Calculated properties

Within LDA, SC16 GaAs(001) surface (7.1 Å slab) is found to have a conduction band minimum below the vacuum level of 4.06 eV. Experiment gives GaAs (F-43m) an electron affinity of 4.1 eV. Hg2CdSTe2 (P3m1, #156) was studied in Stillinger-Weber (force field), where its min. optical phonon freq. at Γ (imag. as negative) equals 34.97 1/cm. Within r²SCAN, ordered Ta0.5Nb0.5C (P-6m2, #187) is found to have an E_form of -0.59 eV per atom. A neutral C-site vacancy (next to 3 Si and 1 W) in WSiC2 (P63mc, #186) (32-site supercell) was studied in PBE, where its density of electronic states g(E) within roughly 0.4 eV on either side of the Fermi level equals 0.415 states/eV per atom.